According to rev-vdW-DF2, Al(CH₃)₂Cl(ads) → Al(CH₃)₂(ads) + Cl(ads) on Al-terminated RuAl(100), PF₃-precovered at 1.9 nm⁻² (1.07 nm² cell) (remark: this method missed its lab check on clean surfaces' barriers; an adsorbed state may be short-lived) has an activation barrier from the adsorbed reactant of 0.45 eV.
At the ωB97M-V/SMD//B3LYP-D4 level, the aqueous cleavage of the Ge-Ge bond of Ge(OGeH3)2(GeH3)-GeH3 (a cluster model of germanium under its native oxide) by water (3 further explicit waters, in pure water, associative path) (remark: this method missed its lab check; ωB97M-V's barriers for Ge and SiGe are far above those from measured etch rates) shows a gas-phase electronic part of the Gibbs energy barrier at 25 °C of 102.8 kJ/mol, a continuum solvation part of the Gibbs energy barrier at 25 °C of -21.0 kJ/mol, a zero-point part of the Gibbs energy barrier at 25 °C of 3.8 kJ/mol, a thermal enthalpy part of the Gibbs energy barrier at 25 °C of -4.4 kJ/mol and an entropic (-TΔS) part of the Gibbs energy barrier at 25 °C of 57.2 kJ/mol.
According to r2SCAN, an O atom (bonded to 2 Ga and 1 Zn; to 1 Ga and 2 Zn without the defect; 3.74 Å from the defect) at interstitial H (charge -1; as a hydroxyl; nearest metals Zn at 2.4 Å, Ga at 2.5 Å, Ga at 2.6 Å, Zn at 2.7 Å and Ga at 3.0 Å) in a-Ga-Zn-O (cation ratio Ga:Zn = 1:1) (remark: not checked against measurements; a learned potential made the glass; metals trap two of the electrons; includes a lasting rearrangement of the glass; without the cell's charged background, about 0.2 eV higher per unit of positive charge; with the core hole its sign may differ) has an initial-state O 1s binding-energy shift (relative to its element's mean in the defect-free film) of -0.47 eV and an initial-state O 1s binding-energy shift (relative to the same atom without the defect) of -0.29 eV.
At the HISS level, an Al vacancy near the SiO₂/polar-Al₀.₂₅Ga₀.₇₅N interfaces (0.6 Å into the Al0.25Ga0.75N from interface 1, the metal face, (0001), of Al0.25Ga0.75N against SiO2, at a site bonded to 3 N + 1 O) (remark: one site in one model; a metastable level in HSE06; includes a wider rearrangement of the stack; the same calculation in HSE06 missed its lab check) shows a transition level above valence band of Al0.25Ga0.75N (+2/+1) of 2.13 eV.
According to r2SCAN, Se at a substitutional site adjacent to Sn at a substitutional site in diamond cubic Si (net spin 1 μB at charge +1 and 0 μB at charge 0) (remark: such values missed their lab check) has an emission width at 0 K (electron capture at charge +1) of 0.05 eV and an emission width at 0 K (hole capture at charge 0) of 0.05 eV.
At the HSE06 level, O incorporated on the C sublattice adjacent to S incorporated on the C sublattice in 4H-SiC (space group P6₃mc) (in its lowest form at each charge) (remark: its two charges lie on unlike sites or axes; not checked against measurements) shows a transition level above valence band (+1/0) of 2.93 eV, a pressure coefficient of the transition level's height above the valence band (+1/0) of 19 meV/GPa and a pressure coefficient of the transition level's depth below the conduction band (+1/0) of -17 meV/GPa.
According to RPBE//rev-vdW-DF2, the reaction Ru(cymene)(tmm)* → Ru(cyclo[C(C(CH3)2)CHCHC(CH3)CHCH])(tmm)* + H* on Ru(0001) precovered with 3.8 NH per nm² (1.59 nm² cell, cymene: p-cymene, tmm: trimethylenemethane) has an energy of the transition state less that on the clean surface, both relative to the gas of 1.09 eV.
According to HSE06-D3(BJ)//r2SCAN+rVV10, the etch step CH3F(g) → CH3 (on 1 Sb) + F (on 1 Ga) (CH3F breaking its C-F bond) on bare GaSb(110) (1.58 nm² cell) (remark: not checked against measurements) has an activation barrier (from the adsorbed state) of 0.74 eV, a transition-state energy (relative to the separated reactants) of 0.38 eV, a reverse barrier of 1.71 eV and an overall barrier (largest rise from any state to a later one) of 0.74 eV.
According to r2SCAN, the recoil ejection of Si from the surface of amorphous SiO2 with 4.1 Si-CH3 per nm² (kick along the outward normal to the Si atom, which has 4 Si-O bonds to the surface and lies 5.60 Å below the highest atom, 1.45 nm² cell at 0 K) (remark: a learned potential made the glass) has a mean length of its Si-O bonds to the surface (before the kick) of 1.63 Å, a Bader charge of the kicked Si (before the kick) of 3.23 e and a mean Bader charge of the O bonded to it (before the kick) of -1.62 e.
According to LDA, perovskite BaZrO3 with 4 Sn for Zr in 8 formula units (one quasi-random cell, stress-free, space group P2/m, pseudocubic axes a ≤ b ≤ c, single domain at 0 K and fixed strain) (remark: not checked against measurements; its symmetry isn't settled) has a permittivity between fields of ±1 MV/cm (along b) of 29.3, a polarization induced by 1 MV/cm (along b) of 2.51 μC/cm² and an energy density stored at 1 MV/cm (along b) of 1.25 J/cm³.
According to r2SCAN+rVV10, BF₃ on fluorinated β-phase Ga₂O₃(010) with terminal and bridging F densities of 2.9 and 8.7 nm⁻² (coverage 0.73 per nm², intact) (remark: the surface is metastable, as it has a lower form) has a shortest bond from adsorbate F to surface Ga of 1.98 Å, a shortest bond from adsorbate B to surface F of 1.54 Å and a largest change in B-F bond length on adsorption of 0.154 Å.
At the HSE06//r2SCAN+rVV10 level, the reaction O(surface) + H2S(g) → S(surface) + H2O(g) on initially bare MgO(100) with 8.5 O per 100 Å² replaced by S (1.41 nm² cell) (remark: not checked against measurements; a rebuilt layer, which a real surface needn't reach) shows a mean reaction energy (from zero up to this coverage) of 0.67 eV and a mean reaction energy (from 5.7 per nm² up to this coverage) of 0.84 eV.
At the r2SCAN level, Si₃Ge (P-4m2) with a substitutional Mn concentration of 7.5×10²⁰/cm³ (6.25% of Ge lattice sites) (ordered alloy, periodic array of neutral dopants, at the undoped r2SCAN lattice, no spin-orbit coupling) (remark: not checked against measurements) shows a magnetic moment per dopant of 3 μB, a magnetic moment on Mn of 3.47 μB and a magnetic moment on Mn's neighbors of -0.30 μB.
According to harmonic transition-state theory on optB88-vdW//rev-vdW-DF2, H₂* → 2 H* on PF₃-precovered Mo(110) (3.6 PF₃/nm²) (1.12 nm² cell) (remark: the same calculation in rev-vdW-DF2 missed its lab check on clean surfaces' barriers; any barrier to entering the layer is left out) has a log10 of the reaction probability per collision from the gas (300 °C, if the layer doesn't block it) of 0.0.
At the transition-state theory on HSE06-D3(BJ)//r2SCAN+rVV10 level, the reaction H2O(g) → OH* + H* (dissociative adsorption) at the two atoms of one dimer (bare Ge and bare Ge) on otherwise Cl-passivated Ge(001)-2×1 surface (2.56 nm² cell) (remark: r2SCAN+rVV10 missed its lab check on barriers) shows a log10 of the rate of crossing the barrier in s⁻¹ (from the gas at 1 Torr, per free site, 300 °C) of 0.8, a log10 of the rate of crossing the barrier in s⁻¹ (from the gas at 1 Torr, per free site, 400 °C) of 1.0, a log10 of the rate of crossing the barrier in s⁻¹ (from the gas at 1 Torr, per free site, 500 °C) of 1.2, a log10 of the rate constant of crossing the barrier in s⁻¹ (from the adsorbed state, 300 °C) of 2.8, a log10 of the rate constant of crossing the barrier in s⁻¹ (from the adsorbed state, 400 °C) of 4.2 and a log10 of the rate constant of crossing the barrier in s⁻¹ (from the adsorbed state, 500 °C) of 5.4.
According to PBEsol ΔSCF on HSE06 geometries, an Al atom (bonded to 5 O at 1.78 to 1.93 Å; 4.7 Å from the defect's centre; 1.1 Å into the amorphous Al2O3 from the interface) at an O vacancy with added N (charge +5; 1.9 Å into the amorphous InGaZnO4 from the interface) in a stack of a-Al₂O₃/a-InGaZnO₄ stack (remark: atoms' shifts narrowly missed their lab check; one small model of the interface; includes a wider rearrangement of the stack; an unsure alignment; atoms move off their sites; the passivant doesn't stay bonded at the defect; the frozen core made Al's shifts 12% off in test molecules) has a core-level Al 2p binding-energy shift (relative to the mean line inside the amorphous Al2O3 without the defect) of 0.63 eV, an initial-state part of the Al 2p shift (relative to the mean line inside the amorphous Al2O3 without the defect) of 0.77 eV and a final-state (screening) part of the Al 2p shift (relative to the mean line inside the amorphous Al2O3 without the defect) of -0.14 eV.
According to r2SCAN, an In atom (neighbours O at 2.09, 2.13, 2.13, 2.16, 2.41 and 2.62 Å; nearest metal In at 3.06 Å; 2.49 Å from the defect) at an O vacancy (charge +2; the missing O was bonded to 4 In; nearest metals In at 2.3 Å, In at 2.5 Å, In at 2.5 Å, In at 2.7 Å and In at 3.7 Å) in am-In₂O₃ (remark: such values missed their lab check, which had only other elements; a learned potential made the glass) has a quadrupole coupling C_Q of ¹¹⁵In of -173 MHz and a field-gradient asymmetry η of 0.24.
At the r2SCAN level, an In atom (bonded to 6 O; 3.94 Å from the defect) at an O vacancy holding one H (charge -1; as H on metal; the missing O was bonded to 1 In and 3 Zn; nearest metals Zn at 1.9 Å, Zn at 2.0 Å, Zn at 2.1 Å, In at 2.6 Å and Zn at 3.1 Å) in a-In-Zn-O (cation ratio In:Zn = 1:5) (remark: such values missed their lab check, which had only other elements; a learned potential made the glass; metals trap two of the electrons, and in HSE06 such forms are almost never as stable as charge +1) shows a quadrupole coupling C_Q of ¹¹⁵In of 203 MHz and a field-gradient asymmetry η of 0.69.
At the rev-vdW-DF2 level, the band of the rock of CH2 bonded to C and Zn (mixed with the rock of CH3 bonded to C; one mode per cell) at the reacting site before the step ZnEt* → Zn* + Et* (earlier: ZnEt2 dissociates at its bond to Et) on pristine Ir(111) (1.0 nm² cell) (remark: not checked against measurements) shows an infrared intensity (per cell, field normal to the surface) of 0.2 km/mol.
At the r2SCAN on HSE06 geometries level, Si incorporated on the B sublattice adjacent to a B vacancy in c-BN (charge -1, spin 1/2, about Cs symmetry, nucleus: B with 4 N at 1.52 to 1.58 Å, 1.52 Å from the atom with the most spin, mean of 2 alike) (remark: in a test radical the isotropic part was over 25% off the all-electron value) shows an isotropic ¹¹B hyperfine coupling a of -23.1 MHz and an axial ¹¹B hyperfine coupling b (A∥ = a + 2b) of 2.81 MHz.
According to r2SCAN+rVV10, a shorted capacitor of polar (Pca21) Hf0.5Zr0.5O2 (001) between O-ended IrO2(100) electrodes (8 cation planes thick, ordered alloy, rutile IrO2 strained to fit the film, abrupt single-domain model, polarization counted from cubic fluorite, with 1 O removed for each outermost cation at its top interface, polarized toward the top interface, at the interface that the polarization points toward) (remark: not checked against measurements; some inner layers became tetragonal or distorted; an electrode reconstructed; the film reconstructed here) has an areal density of contacts from the film's Zr to the electrode's Ir of 8.8 per nm², a shortest length of contacts from the film's Zr to the electrode's Ir of 2.55 Å, a mean length of contacts from the film's Zr to the electrode's Ir of 2.92 Å, an areal density of contacts from the film's Hf to the electrode's Ir of 8.8 per nm², a shortest length of contacts from the film's Hf to the electrode's Ir of 2.76 Å and a mean length of contacts from the film's Hf to the electrode's Ir of 3.02 Å.
At the HSE06 ΔSCF on r2SCAN+rVV10 geometries level, a C atom (bonded to O, and to Hf of the surface) of intact adsorbed CO on bare monoclinic HfO2(-111) (coverage 0.76 per nm²) (remark: its lab check passed, but had no case like this; less sure, as electrons probably drifted into a level that the hole pulls down) shows a core-level C 1s binding energy (from the vacuum level of the adsorbate-free surface, calibrated to one measured line) of 294.74 eV.
At the r2SCAN+rVV10 level, the band of the antisymmetric Si-N stretch of NH bonded to two Si (the lower in wavenumber of 2 such; one mode per cell) at the reacting site after the step N-H* + Si(nPr)Cl3 → N-Si(nPr)Cl2* + HCl on NH₂/NH-terminated β-Si₃N₄(0001) (6.0 NH₂ nm⁻², 6.0 NH nm⁻²) (1.5 nm² cell) (remark: not checked against measurements; the product may have lower forms; less sure, as it couples to atoms that were held) shows an infrared intensity (per cell, field normal to the surface) of 1.5 km/mol.
According to ωB97M-V//ωB97X-D3(BJ), the gas-phase oxidative addition NbCp(CO)3 + H2O → NbHCp(OH)(CO)3 (remark: this method missed its lab check on transition metals' reaction enthalpies) has a reaction enthalpy at 298 K of -89.0 kJ/mol, a Gibbs energy of reaction at 100 °C and 1 bar of -32.4 kJ/mol, a Gibbs energy of reaction at 200 °C and 1 bar of -17.5 kJ/mol, a Gibbs energy of reaction at 300 °C and 1 bar of -2.8 kJ/mol and a Gibbs energy of reaction at 400 °C and 1 bar of 11.6 kJ/mol.
According to binary-encounter-Bethe (BEB) theory on Hartree-Fock orbitals with an ωB97M-V threshold, gaseous BCl2(hfac) (name: dichloro(hexafluoroacetylacetonato)borane) (remark: not checked against measurements) has an electron energy at the peak of the ionization cross section of 100 eV.
According to r2SCAN on HSE06 geometries, Tc incorporated on the Ge sublattice in rutile GeO₂ (space group P4₂/mnm) (charge -1, spin 1, about D2h symmetry, nucleus: Ge with 6 O at 1.84 to 1.92 Å, 3.46 Å from the atom with the most spin, mean of 4 alike) has a quadrupole coupling eQVzz/h of ⁷³Ge of 23.1 MHz and a net spin on the atom (in its Voronoi cell) of 0.005 electrons.
At the r2SCAN level, an O atom (bonded to 2 Ga and 2 Zn at 1.91 to 2.24 Å) in a-Ga-Zn-O (cation ratio Ga:Zn = 1:2) (defect-free, quenched sample 7) (remark: such values missed their lab check; a learned potential made the glass; the sign means little, as η is near 1) shows a quadrupole coupling C_Q of ¹⁷O of -3.73 MHz and a field-gradient asymmetry η of 0.91.
At the r2SCAN level, interstitial H in the SiO₂/Ge(001) interface region (0.4 Å into the amorphous SiO2 from interface 2, bonded to 1 O at charge +1, bonded to 1 O at charge -1, Fermi level at the VBM of Ge, against H2 molecules) (remark: one site in one model; not checked against measurements) shows a formation energy (charge +1) of 0.21 eV.
At the G0W0 from r2SCAN + r2SCAN+rVV10 relaxation energies level, Sn on Sb's site in Al4Sb3As (space group P-43m) (an ordered alloy) (remark: spin-orbit coupling matters here, and is left out; not converged with the cell's size; not checked against measurements) shows a transition level above valence band (0/-1) of 0.47 eV.
At the r2SCAN level, CdS (space group P63mc) (wurtzite structure, in tension along [0001], other stresses relaxed) shows a true tensile stress (at 15% tensile strain) of 10.3 GPa, a true tensile stress (at 16.9% tensile strain) of 10.7 GPa, a true tensile stress (at 17.5% tensile strain) of 10.7 GPa, a true tensile stress (at 18.1% tensile strain) of 10.6 GPa, a true tensile stress (at 18.8% tensile strain) of 10.3 GPa and a true tensile stress (at 20% tensile strain) of 9.29 GPa.
At the PBEsol on HSE06 geometries level, Ga incorporated on the Zr sublattice adjacent to an O vacancy in monoclinic ZrO₂ (space group P2₁/c) (charge -2, spin 1/2, on the O site with 3 Zr at a mean 2.09 Å, about C1 symmetry, nucleus: Zr with 7 O at 2.05 to 2.28 Å, 3.38 Å from the atom with the most spin) (remark: not checked against measurements) shows a quadrupole coupling eQVzz/h of ⁹¹Zr of -22.8 MHz.
At the DD-RSH-CAM + a hydrogenic model with r2SCAN's band mass level, Pb incorporated on the In sublattice in wurtzite InN (space group P6₃mc) (remark: an unsure finite-size correction; spin-orbit coupling matters here, and is left out; this method missed its lab check) shows a transition level above valence band (+1/0) of 0.68 eV and a transition level below conduction band (+1/0) of 0.00 eV.